{"formula": "isolated slab with 6 metal-atom layers built from bulk P21/c HfO₂ in the (1̄11) orientation", "case": "with 2 H2O taken up on each face, doped with 2 N for O and 1 O vacancy per 44 Å² cell, dopants in the second cation layer", "xc": "PBEsol on r2SCAN+rVV10 geometries", "remark": "not checked against measurements", "solution energy (taking up NH3 and giving off H2O) [eV per N]": 2.939}